DFT results

Compound, Space group, Method, Remark, Ratio of bulk to shear moduli (K/G), P-wave velocity VP [km s⁻¹], Shear sound velocity [km s⁻¹], Average sound speed v_avg [km s⁻¹], TD [K], Theoretical minimum κL [W/m-K]
Mg2AgGa2, P4/mbm, r2SCAN, "metallic, and in good metals electrons carry most of the heat", 2.41, 4.40, 2.27, 2.55, 285, 0.70
TaWTe4 (tantalum tungsten telluride), "Cm, No. 8", r²SCAN+rVV10, "metallic, and in good metals electrons carry most of the heat", 2.12, 2.89, 1.56, 1.74, 174, 0.38
C10H12MnN2O6, "C2/c, No. 15", r²SCAN+rVV10, -, 2.17, 4.52, 2.42, 2.70, 398, 1.3
intermetallic La2Mg4PdCu, "Amm2, No. 38", r2SCAN, "metallic, and in good metals electrons carry most of the heat", 1.97, 4.29, 2.36, 2.63, 273, 0.61
intermetallic Nb5W4Al, "P4/mmm, No. 123", r2SCAN, "metallic, and in good metals electrons carry most of the heat", 2.76, 5.17, 2.56, 2.87, 333, 0.87
W2Ir3Ga, P4/mmm, r2SCAN, "metallic, and in good metals electrons carry most of the heat", 1.93, 5.23, 2.89, 3.22, 393, 1.0
CrFeAs4 (chromium iron arsenide), "P2/m, No. 10", r2SCAN, "metallic, and in good metals electrons carry most of the heat", 1.29, 5.64, 3.48, 3.84, 450, 1.1
Nb2Pd3S8 (niobium palladium sulfide), "Pbam, No. 55", r2SCAN, -, 1.30, 3.46, 2.13, 2.35, 254, 0.57
intermetallic SrCa4Ag5, "P4/mmm, No. 123", r2SCAN, "metallic, and in good metals electrons carry most of the heat", 2.45, 3.43, 1.76, 1.97, 199, 0.44
YAlSe3 (yttrium aluminum selenide), "Pm, No. 6", r²SCAN+rVV10, -, 1.74, 3.69, 2.10, 2.34, 230, 0.48
C2H8Br3CdN, P21/c, r²SCAN+rVV10, -, 2.53, 2.64, 1.35, 1.51, 188, 0.52
HgMn(SeCN)4, "I-4, No. 82", r2SCAN, -, 2.43, 1.95, 1.01, 1.13, 119, 0.28
intermetallic Fe2Co3Ni, "Cmmm, No. 65", r2SCAN, "metallic, and in good metals electrons carry most of the heat", 2.06, 6.22, 3.38, 3.77, 502, 1.4
Pb8Zn(BO3)6, "R-3, No. 148", r2SCAN, -, 3.65, 3.02, 1.35, 1.53, 186, 0.53
intermetallic Ru2RhGa3, "Cmmm, No. 65", r2SCAN, "metallic, and in good metals electrons carry most of the heat", 2.13, 5.85, 3.14, 3.51, 439, 1.2
intermetallic NbMnPd6, "P4/mmm, No. 123", r2SCAN, "metallic, and in good metals electrons carry most of the heat", 2.22, 5.21, 2.76, 3.09, 372, 0.98
MnRh2Ga3, P4/mmm, r2SCAN, "metallic, and in good metals electrons carry most of the heat", 2.29, 5.01, 2.63, 2.94, 366, 1.0
InHf4Te8 (indium hafnium telluride), "R-3m, No. 166", r²SCAN+rVV10, "metallic, and in good metals electrons carry most of the heat", 1.08, 2.57, 1.65, 1.82, 169, 0.32
La2MnGaO6 (lanthanum manganese gallium oxide), "P21/c, No. 14", r²SCAN+U, -, 2.02, 6.25, 3.41, 3.80, 493, 1.4
intermetallic Ba2AgZn4Al3, "P-4m2, No. 115", r2SCAN, "metallic, and in good metals electrons carry most of the heat", 2.08, 4.00, 2.17, 2.42, 254, 0.58
intermetallic SrMgAuGa2, "Imm2, No. 44", r2SCAN, "metallic, and in good metals electrons carry most of the heat", 1.94, 3.90, 2.15, 2.40, 255, 0.58
intermetallic YMgPtAu, "F-43m, No. 216", r2SCAN, "metallic, and in good metals electrons carry most of the heat", 6.42, 3.43, 1.23, 1.40, 154, 0.45
FeAl12, Im-3, r2SCAN, "metallic, and in good metals electrons carry most of the heat", 1.31, 7.65, 4.70, 5.19, 616, 1.5
RbTaSBr4, "C2, No. 5", r²SCAN+rVV10, -, 1.77, 2.34, 1.33, 1.48, 141, 0.29